We ran DFT-PBEsol on ZnO (No. 221) and found that its density of states within about 0.2 eV of the Fermi level is 0.255 states/eV per atom and its mean Fermi velocity is 1.481 10⁵ m/s.

When Bi2MgLa (No. 139) is calculated with DFT-HSE06 (remark: doubtful), the density of states within about 0.2 eV of the Fermi level is 0.385 states/eV per atom.

We ran DFT (LDA) on CoY (No. 63) (-2% strain applied along the [100] axis) and found that its density of states within about 0.2 eV of the Fermi level is 1.023 states/eV per atom and its mean Fermi velocity is 1.713 10⁵ m/s.

We ran revTPSS on Al6Cu2NiPt (No. 156) (+1% (0001) biaxial strain) and found that its density of states within about 0.2 eV of the Fermi level is 0.195 states/eV per atom.

We ran DFT-r2SCAN on MoNiMn2O6 (No. 146) (external pressure of 8 GPa) (remark: doubtful) and found that its density of states within about 0.2 eV of the Fermi level is 0.421 states/eV per atom and its largest spin moment on one atom is 4.175 μB.

When Sr2Cd3GaSn4 (P-4m2) is calculated with DFT-PBEsol (remark: doubtful), the density of states within about 0.2 eV of the Fermi level is 0.270 states/eV per atom.

We ran DFT (LDA) on InLa2Te (No. 166) and found that its density of states within about 0.2 eV of the Fermi level is 0.622 states/eV per atom and its mean Fermi velocity is 3.721 10⁵ m/s.

When CoPbBaGe2 (No. 107) is calculated with DFT-PBEsol, the density of states within about 0.2 eV of the Fermi level is 0.533 states/eV per atom, the shear modulus (Hill average) is 39.47 GPa, the Young's modulus (Hill average) is 100.7 GPa, the elastic constant C11 is 132.6 GPa, the elastic constant C12 is 44.92 GPa and the elastic constant C13 is 48.79 GPa.

We ran DFT-r2SCAN on Al3Rh3Co2 (No. 123) and found that its density of states within about 0.2 eV of the Fermi level is 0.377 states/eV per atom, its spin polarisation near the Fermi level is -47.20 % and its largest spin moment on one atom is 1.824 μB.

When Zr4O2SbS (P-6m2) is calculated with DFT-PBEsol, the density of states within about 0.2 eV of the Fermi level is 0.483 states/eV per atom, the shear modulus (Hill average) is 62.18 GPa, the Young's modulus (Hill average) is 164.8 GPa, the elastic constant C11 is 208.2 GPa, the elastic constant C12 is 117.0 GPa and the elastic constant C13 is 128.1 GPa.

We ran r²SCAN-L on Np2KS6 (No. 71) and found that its density of states within about 0.2 eV of the Fermi level is 0.728 states/eV per atom, its spin polarisation near the Fermi level is 99.72 % and its largest spin moment on one atom is 3.446 μB.

When Zn7Ta (No. 225) (uniaxial strain ∥ [111]: +3%, transverse dimensions constant) is calculated with WC, the density of states within about 0.2 eV of the Fermi level is 0.306 states/eV per atom.

We ran rev-vdW-DF2 on Pb3Cd3LaCe (No. 115) (-1.2% (100) biaxial strain) and found that its density of states within about 0.2 eV of the Fermi level is 1.270 states/eV per atom.

We ran DFT-r2SCAN on TaAu3Te4 (No. 111) (-1% (001) biaxial strain) and found that its density of states within about 0.2 eV of the Fermi level is 0.084 states/eV per atom, its energy relative to the unstrained cell is 0.877 meV/atom and its mean in-plane stress, positive in tension is -0.485 GPa.

When Bi-IV (-2.25% (010) biaxial strain) is calculated with HSEsol+SOC, the density of states within about 0.2 eV of the Fermi level is 0.454 states/eV per atom.

We ran DFT-HSE06 on Sr2Fe2BiAsN (Cm) and found that its density of states within about 0.2 eV of the Fermi level is 0.138 states/eV per atom, its spin polarisation near the Fermi level is 25.15 % and its largest spin moment on one atom is 2.931 μB.

When RhLaP (No. 194) is calculated with DFT-HSE06, the density of states within about 0.2 eV of the Fermi level is 0.554 states/eV per atom.

When MnTiVS4 (Cm) is calculated with DFT-PBEsol, the density of states within about 0.2 eV of the Fermi level is 0.523 states/eV per atom, the spin polarisation near the Fermi level is -8.20 % and the largest spin moment on one atom is 1.310 μB.

We ran DFT-PBEsol on NiFe7 (No. 65) (+1.2% (001) biaxial strain) and found that its density of states within about 0.2 eV of the Fermi level is 1.013 states/eV per atom, its spin polarisation near the Fermi level is 17.90 %, its largest spin moment on one atom is 2.394 μB and its mean in-plane stress, positive in tension is 4.246 GPa.

When Zr5Se4 (No. 87) is calculated with DFT-r2SCAN, the density of states within about 0.2 eV of the Fermi level is 0.629 states/eV per atom, the shear modulus (Hill average) is 34.51 GPa, the Young's modulus (Hill average) is 91.02 GPa, the elastic constant C11 is 114.8 GPa, the elastic constant C12 is 67.08 GPa and the elastic constant C13 is 60.84 GPa.

When AgMoSr2O6 (No. 12) is calculated with optB88-vdW (remark: doubtful: it relaxed to a cell whose proportions differ from the given one's by over 8%), the density of states within about 0.2 eV of the Fermi level is 0.330 states/eV per atom.

When YTeSe2O (No. 129) is calculated with DFT-HSE06, the density of states within about 0.2 eV of the Fermi level is 0.108 states/eV per atom.

We ran DFT (LDA) on PbAlTi4C2 (No. 187) and found that its density of states within about 0.2 eV of the Fermi level is 0.331 states/eV per atom.

We ran OFR2 on Ti2ZrSi2 (No. 127) and found that its density of states within about 0.2 eV of the Fermi level is 0.784 states/eV per atom.

When Au3Cu (Pm-3m) (-1% biaxial strain in the (110) plane) is calculated with DFT-PBEsol (remark: doubtful), the density of states within about 0.2 eV of the Fermi level is 0.308 states/eV per atom and the mean Fermi velocity is 8.445 10⁵ m/s.

We ran DFT-PBEsol on MgYNi4 (F-43m) (+1% uniaxial strain along [110]) and found that its density of states within about 0.2 eV of the Fermi level is 0.860 states/eV per atom, its energy relative to the unstrained cell is 0.656 meV/atom and its uniaxial stress, positive in tension is 1.644 GPa.

We ran DFT-PBEsol on Pd2B (No. 58) and found that its density of states within about 0.2 eV of the Fermi level is 0.269 states/eV per atom.

When Cu3Ir (No. 12) (+2% (001) biaxial strain) is calculated with DFT (LDA), the density of states within about 0.2 eV of the Fermi level is 0.665 states/eV per atom and the mean Fermi velocity is 3.832 10⁵ m/s.

We ran DFT (LDA) on Cd3Au4Nb2 (No. 164) (in the Zr2Au4Cd3 lattice) and found that its density of states within about 0.2 eV of the Fermi level is 0.628 states/eV per atom.

When Zn2CuBa (No. 63) is calculated with MS1, the density of states within about 0.2 eV of the Fermi level is 0.481 states/eV per atom.

When Ir2U (No. 227) is calculated with DFT-r2SCAN, the density of states within about 0.2 eV of the Fermi level is 1.303 states/eV per atom, the spin polarisation near the Fermi level is 27.73 % and the largest spin moment on one atom is 2.171 μB.

When Ti2TaNbC3 (Cm) is calculated with DFT-PBEsol, the density of states within about 0.2 eV of the Fermi level is 0.355 states/eV per atom.